## CoTiZr4 [P4/mcc, no. 124]
r2SCAN results
interband ε2 (0.5 eV): 97
interband ε2 (0.75 eV): 71
interband ε2 (1 eV): 62
interband ε2 (1.25 eV): 44
interband ε2 (1.5 eV): 33
interband ε2 (2 eV): 23

## ZnRh4Y3 [R-3m, no. 166]
r2SCAN results
interband ε2 (0.5 eV): 64
interband ε2 (0.75 eV): 41
interband ε2 (1 eV): 40
interband ε2 (1.25 eV): 32
interband ε2 (1.5 eV): 19
interband ε2 (2 eV): 12

## Pt3Ti [Pmmn, no. 59]
r2SCAN results
interband ε2 (0.5 eV): 46
interband ε2 (0.75 eV): 47
interband ε2 (1 eV): 42
interband ε2 (1.25 eV): 39
interband ε2 (1.5 eV): 33
interband ε2 (2 eV): 30

## ordered LaPd2Sb1.5P0.5 [P-4m2, no. 115]
r2SCAN results
interband ε2 (3 eV): 11
interband ε2 (5 eV): 7.5

## Sn5InSe6 [C2/m, no. 12]
r2SCAN+rVV10 results
interband ε2 (0.5 eV): 35
interband ε2 (0.75 eV): 21
interband ε2 (1 eV): 14
interband ε2 (1.25 eV): 19
interband ε2 (1.5 eV): 23
interband ε2 (2 eV): 32

## LaNiZn2Ga [Imm2]
r2SCAN results
interband ε2 (0.5 eV): 93
interband ε2 (0.75 eV): 62
interband ε2 (1 eV): 39
interband ε2 (1.25 eV): 25
interband ε2 (1.5 eV): 18
interband ε2 (2 eV): 15

## Y5GeSe5 [C2/m]
r2SCAN+rVV10 results
interband ε2 (0.5 eV): 2.3
interband ε2 (0.75 eV): 1.3
interband ε2 (1 eV): 3.1
interband ε2 (1.25 eV): 1.3
interband ε2 (1.5 eV): 2.4
interband ε2 (2 eV): 5.8

## Sn7Cu2Sr3 [Cmmm, no. 65]
r2SCAN results
interband ε2 (3 eV): 13
interband ε2 (5 eV): 4.9

## Ga4NiBa [Pmma, no. 51]
r2SCAN results
interband ε2 (0.5 eV): 42
interband ε2 (0.75 eV): 28
interband ε2 (1 eV): 30
interband ε2 (1.25 eV): 29
interband ε2 (1.5 eV): 27
interband ε2 (2 eV): 23

## SnAg2 [I4/mmm, no. 139]
r2SCAN results
interband ε2 (0.5 eV): 52
interband ε2 (0.75 eV): 36
interband ε2 (1 eV): 20
interband ε2 (1.25 eV): 16
interband ε2 (1.5 eV): 14
interband ε2 (2 eV): 17

## PrPt2B2C [I4/mmm]
r2SCAN results
interband ε2 (0.5 eV): 11
interband ε2 (0.75 eV): 8.6
interband ε2 (1 eV): 8.3
interband ε2 (1.25 eV): 12
interband ε2 (1.5 eV): 12
interband ε2 (2 eV): 11

## AlZnAg6 [P-6m2, no. 187]
r2SCAN results
interband ε2 (3 eV): 5.7
interband ε2 (5 eV): 4.2

## Zn12Mg5La2 [R-3m, no. 166]
r2SCAN results
interband ε2 (3 eV): 13
interband ε2 (5 eV): 4.2

## Bi2IrZr3Hf3 [P-62m, no. 189]
r2SCAN results
interband ε2 (0.5 eV): 48
interband ε2 (0.75 eV): 35
interband ε2 (1 eV): 29
interband ε2 (1.25 eV): 26
interband ε2 (1.5 eV): 27
interband ε2 (2 eV): 23

## Au2Ag3Ca [C2/m, no. 12]
r2SCAN results
interband ε2 (3 eV): 3.7
interband ε2 (5 eV): 4.8

## ZnNi2Zr2 [Immm, no. 71]
r2SCAN results
interband ε2 (0.5 eV): 61
interband ε2 (0.75 eV): 49
interband ε2 (1 eV): 41
interband ε2 (1.25 eV): 34
interband ε2 (1.5 eV): 28
interband ε2 (2 eV): 18

## NiRuIr [Imm2]
r2SCAN results
interband ε2 (0.5 eV): 149
interband ε2 (0.75 eV): 115
interband ε2 (1 eV): 104
interband ε2 (1.25 eV): 79
interband ε2 (1.5 eV): 67
interband ε2 (2 eV): 44

## spinel Sc2ZnTe4
r2SCAN+rVV10 results
interband ε2 (3 eV): 6.4
interband ε2 (5 eV): 8.2

## AuAgMgLa [F-43m, no. 216]
r2SCAN results
interband ε2 (0.5 eV): 40
interband ε2 (0.75 eV): 32
interband ε2 (1 eV): 27
interband ε2 (1.25 eV): 23
interband ε2 (1.5 eV): 22
interband ε2 (2 eV): 8.4

## Zn11PdBa [C2/m, no. 12]
r2SCAN results
interband ε2 (3 eV): 11
interband ε2 (5 eV): 4.1

## SnInZr6 [P-6m2, no. 187]
r2SCAN results
interband ε2 (0.5 eV): 85
interband ε2 (0.75 eV): 60
interband ε2 (1 eV): 52
interband ε2 (1.25 eV): 40
interband ε2 (1.5 eV): 27
interband ε2 (2 eV): 20

## GaFeRh2 [P4/mmm, no. 123]
r2SCAN results
interband ε2 (0.5 eV): 54
interband ε2 (0.75 eV): 27
interband ε2 (1 eV): 23
interband ε2 (1.25 eV): 24
interband ε2 (1.5 eV): 28
interband ε2 (2 eV): 30

## Zn2Y3Ge4 [C2/m, no. 12]
r2SCAN results
interband ε2 (0.5 eV): 37
interband ε2 (0.75 eV): 39
interband ε2 (1 eV): 36
interband ε2 (1.25 eV): 29
interband ε2 (1.5 eV): 25
interband ε2 (2 eV): 21

## Co5V3 [Cmmm, no. 65]
r2SCAN results
interband ε2 (0.5 eV): 62
interband ε2 (0.75 eV): 39
interband ε2 (1 eV): 35
interband ε2 (1.25 eV): 32
interband ε2 (1.5 eV): 33
interband ε2 (2 eV): 29